Simulation summary

Fe₂As₃ [R-3c, #167] / DFT-r2SCAN / ωp: 0.98 eV / root-mean-square Fermi velocity: 2.30 ×10⁵ m/s / ρλ: 137 ×10⁻¹⁶ Ω m² / minimum plasma frequency: 0.88 eV / largest principal plasma frequency: 1.16 eV / ρλ along the most favorable axis: 118 ×10⁻¹⁶ Ω m²
C₃H₂F₃N₃S [P2₁/c, #14] / r²SCAN+rVV10 / effective mass of electrons: 14.00 mₑ
C₇H₁₂N₂O₆ [P2₁, #4] / r²SCAN+rVV10 / hull distance: 184 meV/atom / E_coh: 4.59 eV atom⁻¹ / volumetric mass density: 1.55 g/cm3
SrAlB3O7 [Cmme] / r²SCAN+SOC / hole-band spin splitting: 0.00 meV / valence-band spin-splitting coefficient α: 0.00 eV Å / CB spin splitting: 0.00 meV / spin-splitting parameter α of the conduction band: 0.00 eV Å
Mn3Ni [P4/mmm] / DFT-r2SCAN / closest Mn–Ni contact distance: 2.55 Å / shortest Mn–Mn distance: 2.66 Å
Rb₂LiPuF₆ [Fm-3m, #225] / r²SCAN+U / formation energy per atom: -3.44 eV atom⁻¹
LaMn2B6 [Immm] / DFT-r2SCAN / per-atom electron population of the occupied B(2p) states: 2.5 / normalized first moment of the occupied B 2p projected density of states about EF: -4.89 eV
Pr₃Pt₂ [R-3, #148] / DFT-r2SCAN / mean atomic volume: 27.2 Å^3/atom
La₂Cu₄Al₅ [Fmmm, #69] / DFT-r2SCAN / spectral extent of optical hyperbolicity: 0.00 eV / mean imaginary part of the interband dielectric function from 800 to 2500 nm: 35
Cu3Cr4O12 [Im-3] / r²SCAN+U / closest Cu–O contact distance: 1.85 Å / closest Cr–O contact distance: 1.91 Å
Tl₃CuF₆ [R-3m, #166] / DFT-r2SCAN / Cu-site μ_spin magnitude (incl. SOC): 1.10 μB
Cr₄InGeC₂ [P-6m2, #187] / DFT-r2SCAN / per-atom electron population of the occupied Cr(3d) states: 5.0 / normalized first moment of the occupied Cr 3d projected density of states about EF: -2.66 eV / per-atom electron population of the occupied In(5s) states: 1.1 / normalized first moment of the occupied In 5s projected density of states about EF: -5.96 eV / per-atom electron population of the occupied In(5p) states: 2.3 / normalized first moment of the occupied In 5p projected density of states about EF: -3.54 eV
Ti₆InGe [Amm2, #38] / DFT-r2SCAN / maximum integrated spin magnetization within an atomic sphere: 0.99 μB
LaMgNiAl [Cmc2₁, #36] / DFT-r2SCAN / mean Bader basin volume V_Bader of La: 24.4 Å^3 / mean Bader basin volume V_Bader of Mg: 7.5 Å^3 / mean Bader basin volume V_Bader of Ni: 26.2 Å^3 / mean Bader basin volume V_Bader of Al: 23.4 Å^3
Sc₄TiAl₃ [P4/mmm, #123] / DFT-r2SCAN / formation energy per atom: -0.39 eV atom⁻¹
Sc₂PtAl [P4/mmm, #123] / DFT-r2SCAN / per-atom electron population of the occupied Sc(3d) states: 1.9 / normalized first moment of the occupied Sc 3d projected density of states about EF: -2.50 eV / per-atom electron population of the occupied Pt(5d) states: 9.0 / normalized first moment of the occupied Pt 5d projected density of states about EF: -3.91 eV / per-atom electron population of the occupied Al(3p) states: 2.5 / normalized first moment of the occupied Al 3p projected density of states about EF: -2.75 eV
double perovskite LiNd₂OsO₆ / DFT-r2SCAN / principal component of the electric field gradient at the lithium site: -0.069 ×10²¹ V/m² / asymmetry parameter η of the Li EFG tensor: 0.47 / modulus of the lithium nuclear quadrupole coupling e²Qq/h: 0.066 MHz / position of the highest-frequency peak in the lithium NQR spectrum: 0.034 MHz
RbNaRe₂O₈ [C2/m, #12] / DFT-r2SCAN / hull distance: 41 meV/atom / E_coh: 5.28 eV atom⁻¹ / volumetric mass density: 4.93 g/cm3 / heat of formation with spin-orbit effects included: -1.965 eV atom⁻¹
Li3SmY2S6 [C2/m] / DFT-r2SCAN / effective mass of electrons: 0.49 mₑ
CaPt₂Al₄ [Pnma, #62] / DFT-r2SCAN / N_3d(EF) of Ca in states/(eV·Ca atom): 0.38 / N_5d(EF) of Pt in states/(eV·Pt atom): 0.17 / N_3p(EF) of Al in states/(eV·Al atom): 0.34
Ca3Au2Al9 [Immm] / DFT-r2SCAN / density of states at the Fermi energy including spin-orbit interaction: 0.34 per eV per atom
Ba2ZnGa3Ge4 [P-4m2] / DFT-r2SCAN / bulk elastic modulus: 57 GPa
LiAcOTe [P4/nmm, #129] / DFT-r2SCAN / mean Bader basin volume V_Bader of Li: 3.9 Å^3 / mean Bader basin volume V_Bader of Ac: 24.0 Å^3 / mean Bader basin volume V_Bader of O: 14.9 Å^3 / mean Bader basin volume V_Bader of Te: 50.4 Å^3
ScHf2Ir3 [P4/mmm] / DFT-r2SCAN / ε2^inter(0.5 eV): 44 / ε2^inter(0.75 eV): 30 / ε2^inter(1 eV): 25 / ε2^inter(1.25 eV): 22 / ε2^inter(1.5 eV): 19 / ε2^inter(2 eV): 19